An O atom (of a hydroxyl; neighbours Ga at 1.88 Å (which has 4 O), In at 2.24 Å (6 O), Zn at 2.25 Å (5 O); H at 1.001 Å; 1.0 Å from the defect) at interstitial H (charge +1; as a hydroxyl; nearest metals Ga at 2.3 Å, Ga at 2.7 Å, Zn at 2.7 Å, In at 2.8 Å and Zn at 3.0 Å) in melt-quenched amorphous InGaZnO4 (quench rate 270 K/ps) was studied in HSE06 on r2SCAN geometries (remark: such values missed their lab check; a learned potential made the glass; the sign means little, as η is near 1), where its ¹⁷O C_Q equals 4.83 MHz and its EFG asymmetry parameter η equals 0.92.